## Mn2BiScO6 (space group R3), +3.6% uniaxial strain parallel to [0001]
DFT-PBEsol results
max. atomic spin moment m_s: 4.038 μ_B
strain energy: 5.199 meV/atom
axial stress under uniaxial loading (tensile positive): 4.369 GPa

## CrCl3, sheet
DFT-HSE06 results
max. atomic spin moment m_s: 2.988 μ_B

## GaGd2SbO7 (space group Imma)
PBE+U results
max. atomic spin moment m_s: 6.840 μ_B

## CoFe3Li4O8 (space group C2/m)
PBE+U results
max. atomic spin moment m_s: 4.280 μ_B